Compound, System, Method, Remark, Quadrupole coupling C_Q of ⁷¹Ga [MHz]
amorphous InGaZnO4, "Ga atom (bonded to 5 O; 2.60 Å from the defect) at an O vacancy holding two H (charge +2; as one H on metal and a hydroxyl; the missing O was bonded to 3 In and 1 Zn; nearest metals Zn at 1.7 Å, In at 2.2 Å, In at 2.3 Å, In at 2.5 Å and Zn at 3.0 Å)", LAK on r2SCAN geometries, such values missed their lab check; a learned potential made the glass, 12.7